DFT results

Formula & Theory & Remark & Result \\
\hline
single In atom adsorbed on a suspended 2H-WSe2 monolayer & dielectric-dependent range-separated hybrid r2SCAN & a charge is only barely stable & most stable charge with Fermi level in mid gap 1 e; highest stable charge 1 e; lowest stable charge -1 e \\
Cl on S's site in free-standing monolayer WS2 (2H) under 2% biaxial tension & HSE06 & - & most stable charge with Fermi level in mid gap 1 e; highest stable charge 1 e; lowest stable charge 0.00 e \\
adatom of O on free-standing monolayer MoS2 (2H) under 2% biaxial compression & rev-vdW-DF2 & - & most stable charge with Fermi level in mid gap 0.00 e \\